Simulation summary

| formula | symmetry | method | remark | result |
|---|---|---|---|---|
| Ni2Sc2Te5 | R-3m | r2SCAN+rVV10 | - | site magnetic moment (max.) 0.20 μB; saturation magnetisation μ_0M_s 0.01 T; abs((N_↑ − N_↓)/(N_↑ + N_↓)) at EF 4 % |
| rhombohedral Ni3Cu2S4 | R-3m, rhombohedral | r2SCAN+rVV10 | the magnetic order is undecided | site magnetic moment (max.) 0.22 μB; saturation magnetisation μ_0M_s 0.00 T; abs((N_↑ − N_↓)/(N_↑ + N_↓)) at EF 0.00 %; energy advantage of parallel spin alignment over the best alternative arrangement -2 meV per magnetic atom |
| hexagonal Zr2LiS3 | P6_3/mmc, hexagonal | r²SCAN | the magnetic order is undecided | site magnetic moment (max.) 0.14 μB; saturation magnetisation μ_0M_s 0.08 T; abs((N_↑ − N_↓)/(N_↑ + N_↓)) at EF 75 % |
| tetragonal IrCo2Mn | P4/nmm, tetragonal | r²SCAN | - | site magnetic moment (max.) 3.51 μB; saturation magnetisation μ_0M_s 1.86 T; abs((N_↑ − N_↓)/(N_↑ + N_↓)) at EF 23 %; energy advantage of parallel spin alignment over the best alternative arrangement 29 meV per magnetic atom |
| tetragonal Cr4NaN4 | I4/m, tetragonal | r²SCAN | - | site magnetic moment (max.) 1.59 μB; saturation magnetisation μ_0M_s 0.00 T; abs((N_↑ − N_↓)/(N_↑ + N_↓)) at EF 0.00 %; energy advantage of parallel spin alignment over the best alternative arrangement -149 meV per magnetic atom |
| trigonal VTi2 | P-3m1, trigonal | r2SCAN+D4 | - | site magnetic moment (max.) 1.91 μB; saturation magnetisation μ_0M_s 0.00 T; abs((N_↑ − N_↓)/(N_↑ + N_↓)) at EF 0.00 %; energy advantage of parallel spin alignment over the best alternative arrangement -59 meV per magnetic atom |
| Li2Tc4O9 | C2/c | r²SCAN | - | site magnetic moment (max.) 1.33 μB; saturation magnetisation μ_0M_s 0.00 T; energy advantage of parallel spin alignment over the best alternative arrangement -181 meV per magnetic atom |
| trigonal CuNi2C2 | P-3m1, trigonal | r²SCAN | the magnetic order is undecided | site magnetic moment (max.) 0.83 μB; saturation magnetisation μ_0M_s 0.30 T; abs((N_↑ − N_↓)/(N_↑ + N_↓)) at EF 66 %; energy advantage of parallel spin alignment over the best alternative arrangement 0.0 meV per magnetic atom |
| CaCoCrVSe6 | P-1 | r²SCAN | the magnetic order is undecided | site magnetic moment (max.) 2.87 μB; saturation magnetisation μ_0M_s 0.22 T; abs((N_↑ − N_↓)/(N_↑ + N_↓)) at EF 33 %; energy advantage of parallel spin alignment over the best alternative arrangement 0.0 meV per magnetic atom |
| CoWO3(BO3) | P1 | r2SCAN+U | - | site magnetic moment (max.) 3.00 μB; saturation magnetisation μ_0M_s 0.00 T; energy advantage of parallel spin alignment over the best alternative arrangement -5.9 meV per magnetic atom |
| tetragonal Ga4Fe4MnCd3S16 | P-42m, tetragonal | r²SCAN | the magnetic order is undecided | site magnetic moment (max.) 4.05 μB; saturation magnetisation μ_0M_s 0.09 T; energy advantage of parallel spin alignment over the best alternative arrangement -460 meV per magnetic atom |
| cubic Cr2CdTe4 | Fd-3m, cubic | r2SCAN+rVV10 | - | site magnetic moment (max.) 3.16 μB; saturation magnetisation μ_0M_s 0.36 T; energy advantage of parallel spin alignment over the best alternative arrangement 18 meV per magnetic atom |
| tetragonal NbCo2BaN3 | I4/mmm, tetragonal | r²SCAN | the magnetic order is undecided | site magnetic moment (max.) 1.94 μB; saturation magnetisation μ_0M_s 0.41 T; abs((N_↑ − N_↓)/(N_↑ + N_↓)) at EF 29 %; energy advantage of parallel spin alignment over the best alternative arrangement 0.0 meV per magnetic atom |
| cubic Tc4Mn3CaO12 | Im-3, cubic | r2SCAN+U | - | site magnetic moment (max.) 4.14 μB; saturation magnetisation μ_0M_s 0.00 T; energy advantage of parallel spin alignment over the best alternative arrangement -168 meV per magnetic atom |
| TcCCl7 | P-1 | r2SCAN+rVV10 | - | site magnetic moment (max.) 1.85 μB; saturation magnetisation μ_0M_s 0.00 T; energy advantage of parallel spin alignment over the best alternative arrangement -9 meV per magnetic atom |
| monoclinic CrPdSe3 | Pm, monoclinic | r2SCAN+rVV10 | - | site magnetic moment (max.) 2.92 μB; saturation magnetisation μ_0M_s 0.00 T; abs((N_↑ − N_↓)/(N_↑ + N_↓)) at EF 15 %; energy advantage of parallel spin alignment over the best alternative arrangement -12 meV per magnetic atom |
| hexagonal Mn5Ge3C | P6_3/mcm, hexagonal | r²SCAN | - | site magnetic moment (max.) 2.77 μB; saturation magnetisation μ_0M_s 1.38 T; abs((N_↑ − N_↓)/(N_↑ + N_↓)) at EF 7 %; energy advantage of parallel spin alignment over the best alternative arrangement 11 meV per magnetic atom |
| hexagonal Fe3Mn2Y | P6mm, hexagonal | r²SCAN | - | site magnetic moment (max.) 3.34 μB; saturation magnetisation μ_0M_s 0.00 T; abs((N_↑ − N_↓)/(N_↑ + N_↓)) at EF 0.00 %; energy advantage of parallel spin alignment over the best alternative arrangement -19 meV per magnetic atom |
| monoclinic titanium(III) oxide | P2_1, monoclinic | r2SCAN+U | - | site magnetic moment (max.) 0.72 μB; saturation magnetisation μ_0M_s 0.42 T; energy advantage of parallel spin alignment over the best alternative arrangement 5 meV per magnetic atom |
| trigonal V2Hf6Ge | P-3m1, trigonal | r²SCAN | - | site magnetic moment (max.) 1.92 μB; saturation magnetisation μ_0M_s 0.00 T; abs((N_↑ − N_↓)/(N_↑ + N_↓)) at EF 0.00 %; energy advantage of parallel spin alignment over the best alternative arrangement -33 meV per magnetic atom |
| monoclinic VGa2CuN4 | Pm, monoclinic | r²SCAN | the magnetic order is undecided | site magnetic moment (max.) 0.15 μB; saturation magnetisation μ_0M_s 0.01 T; abs((N_↑ − N_↓)/(N_↑ + N_↓)) at EF 19 %; energy advantage of parallel spin alignment over the best alternative arrangement 1 meV per magnetic atom |
| Fe4In2O9 | R-3c | r2SCAN+U | - | site magnetic moment (max.) 4.05 μB; saturation magnetisation μ_0M_s 0.00 T; energy advantage of parallel spin alignment over the best alternative arrangement -197 meV per magnetic atom |
| cubic PdCoFe2 | Fm-3m, cubic | r²SCAN | - | site magnetic moment (max.) 3.24 μB; saturation magnetisation μ_0M_s 1.95 T; abs((N_↑ − N_↓)/(N_↑ + N_↓)) at EF 79 %; energy advantage of parallel spin alignment over the best alternative arrangement 145.1 meV per magnetic atom |
| tetragonal Al14Co3Fe4 | P4/mnc, tetragonal | r²SCAN | the magnetic order is undecided | site magnetic moment (max.) 2.25 μB; saturation magnetisation μ_0M_s 0.38 T; abs((N_↑ − N_↓)/(N_↑ + N_↓)) at EF 24 %; energy advantage of parallel spin alignment over the best alternative arrangement 2.7 meV per magnetic atom |
| monoclinic Al2NbTi2 | P2_1/m, monoclinic | r²SCAN | - | site magnetic moment (max.) 0.71 μB; saturation magnetisation μ_0M_s 0.00 T; abs((N_↑ − N_↓)/(N_↑ + N_↓)) at EF 0.00 %; energy advantage of parallel spin alignment over the best alternative arrangement -20 meV per magnetic atom |
| orthorhombic MoMn3N4 | Amm2, orthorhombic | r²SCAN | - | site magnetic moment (max.) 3.70 μB; saturation magnetisation μ_0M_s 0.00 T; abs((N_↑ − N_↓)/(N_↑ + N_↓)) at EF 0.00 %; energy advantage of parallel spin alignment over the best alternative arrangement -144 meV per magnetic atom |
| Ca3MoO5 | Cmcm | r2SCAN+U | - | site magnetic moment (max.) 0.88 μB; saturation magnetisation μ_0M_s 0.00 T; energy advantage of parallel spin alignment over the best alternative arrangement -79 meV per magnetic atom |
| Cu2FeF6 | P-1 | r2SCAN+U | - | site magnetic moment (max.) 4.05 μB; saturation magnetisation μ_0M_s 0.36 T; energy advantage of parallel spin alignment over the best alternative arrangement -61.5 meV per magnetic atom |
| hexagonal FeTiGe | P-62m, hexagonal | r²SCAN | - | site magnetic moment (max.) 2.29 μB; saturation magnetisation μ_0M_s 0.00 T; abs((N_↑ − N_↓)/(N_↑ + N_↓)) at EF 0.00 %; energy advantage of parallel spin alignment over the best alternative arrangement -92 meV per magnetic atom |
| Ag2ScCl7 | C2/m | r2SCAN+rVV10 | - | site magnetic moment (max.) 0.37 μB; saturation magnetisation μ_0M_s 0.00 T; energy advantage of parallel spin alignment over the best alternative arrangement -14 meV per magnetic atom |
| monoclinic SnTiO2 | P2/m, monoclinic | r2SCAN+U+rVV10 | - | site magnetic moment (max.) 0.22 μB; saturation magnetisation μ_0M_s 0.01 T; abs((N_↑ − N_↓)/(N_↑ + N_↓)) at EF 23 %; energy advantage of parallel spin alignment over the best alternative arrangement 29 meV per magnetic atom |
| monoclinic SnMnBi2S6 | P2_1/c, monoclinic | r2SCAN+rVV10 | - | site magnetic moment (max.) 4.27 μB; saturation magnetisation μ_0M_s 0.00 T; energy advantage of parallel spin alignment over the best alternative arrangement -9 meV per magnetic atom |